DFT results

| Crystal | Case | Functional | Remark | log10 of the Ru(0001)/AlN uptake rate ratio at 150 °C | log10 of the Ru(0001)/AlN uptake rate ratio at 250 °C | log10 of the Ru(0001)/AlN uptake rate ratio at 350 °C |
|---|---|---|---|---|---|---|
| unterminated Ru(0001) versus AlN(0001) bearing three NH$_2$ and one NH$_3$ per four top-layer Al atoms (one on each atom) | initial uptake of tricarbonyl(trimethylenemethane)ruthenium after the inhibitor acetylacetone (enol) (100 Pa; a full layer wherever it stays), P$_{prec}$ = 10 Pa | transition-state theory on optB88-vdW//r2SCAN+rVV10 (no better than guessing on published processes) | r2SCAN+rVV10 missed its lab check on sticking probabilities; first steps on ideal surfaces, not a film's selectivity; this approach missed its lab check on selectivity; uptake on AlN may be too low; uptake on Ru(0001) is rough | 7.6 | 5.9 | 4.8 |